Calculated properties

crystal	space group	case	method	remark	transition level above valence band (+3/+1) [eV]	transition level below conduction band (+3/+1) [eV]	transition level above valence band (+1/0) [eV]	transition level below conduction band (+1/0) [eV]	transition level above valence band (0/-1) [eV]	transition level below conduction band (0/-1) [eV]
orthorhombic ZnGeN2	Pna21	N vacancy, site 4a at 0.1 0.14 0.39	HSE06	further charges may be stable	0.21	3.04	2.68	0.57	3.06	0.19